Compound & Space group & Theory & Result \\
\hline
TiNi$_{4}$As$_{2}$ & P4$_{2}$/mnm, No. 136 & r2SCAN meta-GGA & volume 13 Å3/atom \\
La$_{2}$InN & Cmcm, No. 63 & r2SCAN meta-GGA & computed energy band gap 0.0 eV \\